According to GGA-PBEsol, a (001)-oriented surface of Bi₂NaO₆Ru (P2₁/c) (12.0 Å thick) (remark: not the ground state) has a density of states within about 0.2 eV of the Fermi level of 0.372 states/eV per atom, a spin polarisation near the Fermi level of -1.49 % and a largest spin moment on one atom of 1.421 μB. At the HSE level, Cr₄ScW (F4̄3m) shows a Poisson's ratio (Hill average) of 0.351. At the GGA-PBEsol level, a thin film exposing the (110) face of AgPt (film thickness ~8 Å, {100}-oriented with respect to the parent cubic axes, Au in place of the outermost Ag) shows a calculated band gap of 0.00 eV. According to r²SCAN, a phosphorus atom occupying a tellurium lattice site in RuSeTe (P2₁/c) (substitution level 1/8) has a lattice constant a of 6.390 Å, a lattice constant b of 6.189 Å, a lattice constant c of 6.398 Å, a mean distance from the doped site to its 4 nearest neighbours of 2.472 Å and a change in volume per atom of -2.219 %. According to SCAN+rVV10, I substituting for S (site 2 of 6) in NbW3S6Te2 (P3m1) (1 in 18) (remark: doubtful: it includes the strain energy of another functional's geometry) has a substitution energy of 1.33 eV. At the HSE level, a neutral molybdenum-on-tungsten antisite defect (site 3 of 4) in ordered W₀.₈₇₅Mo₀.₁₂₅N (P2) (32-atom supercell) shows a density of states within about 0.4 eV of the Fermi level of 0.422 states/eV per atom. According to AM05, a (001)-oriented surface of BaPdSn (P2₁3) (10.6 Å thick) has a density of states within about 0.2 eV of the Fermi level of 0.607 states/eV per atom. At the GGA-PBEsol level, a (001)-oriented surface of Pd₅Ti₂ (C2/c) (7.1 Å thick) shows a surface energy of 2.02 J/m². At the r²SCAN+rVV10 level, a silver atom occupying an antimony lattice site (site 3 of 3) in hexagonal Sb₂Te (P3̄m1) (16.7% Ag doping) shows a density of states within about 0.4 eV of the Fermi level of 0.480 states/eV per atom. According to GGA-PBEsol, a (010)-oriented surface of ordered In₁.₅Ga₀.₅NAs (Cm) (5.7 Å thick) has a surface energy of 0.74 J/m². According to r²SCAN, a (100)-oriented surface of Co₅Fe₂Ti (I4/mmm) (7.7 Å thick) (remark: doubtful) has a density of states within about 0.2 eV of the Fermi level of 0.618 states/eV per atom, a spin polarisation near the Fermi level of -25.00 % and a largest spin moment on one atom of 3.182 μB. According to GGA-PBEsol, GaNbZr (I4/mmm) has a bulk modulus of 144 GPa. At the LDA level, neutral interstitial gallium in ordered In₀.₇₅Ga₀.₂₅As (Pmm2) (32-atom supercell, referenced to the pure elements) (remark: doubtful: it includes the strain energy of another functional's geometry) shows a formation energy of 1.71 eV. According to HSE, neutral interstitial nitrogen in NSc₂TiZn (P4/mmm) (30-atom supercell, referenced to the pure elements) (remark: doubtful: it includes the strain energy of another functional's geometry) has a formation energy of -2.43 eV. At the r²SCAN level, the (11-20) surface of Ba2PtSi (R3m) (4.3 Å film) shows a surface energy of 0.54 J/m². At the r²SCAN level, a (110)-oriented surface of C₂Ta₂Ti (C2/c) (8.8 Å thick) shows a surface energy of 3.47 J/m². According to GGA-PBEsol, a platinum atom occupying a beryllium lattice site in zinc-blende BeSe (F4̄3m) (substitution level 1/27) has a net spin moment of the cell of 2 μB and a largest spin moment on one atom of 0.725 μB. At the vdW-DF2 level, a (311)-oriented surface of L12 AlNi₃ (4.2 Å thick) (remark: doubtful: it includes the strain energy of another functional's geometry) shows a surface energy of 1.77 J/m². According to MACE-MPA-0 (machine-learned potential), a (110)-oriented surface of Al₃Co₂Ru (P4/mmm) (8.2 Å thick) has a surface energy of 2.08 J/m². According to rVV10, a neutral selenium vacancy (next to 2 Ni and 1 Rh) in Ni₃RhSe₈ (P3̄m1) (36-atom supercell) has a density of states within about 0.4 eV of the Fermi level of 0.484 states/eV per atom. According to rev-vdW-DF2, a gallium atom occupying a zinc lattice site in RuYZn₂ (I4/mmm) (substitution level 1/16) has a density of states within about 0.4 eV of the Fermi level of 0.393 states/eV per atom. At the r²SCAN+rVV10 level, orthorhombic PdS₂ shows a formation energy of -0.42 eV per atom. When it is measured, the formation enthalpy is -19.4 kcal/mol (298 K). At the HSE level, Cd₂HgSe₃ (P2₁) shows a calculated widest gap near the Fermi level of 0.953 eV and a calculated gap between filled and empty levels of 0.953 eV. According to GAM, Au₈Cu₇Mo (Fmmm) (dopants close together) (remark: doubtful: it includes the strain energy of another functional's geometry) has an interaction energy of the pair (negative for attraction) of -1.316 eV.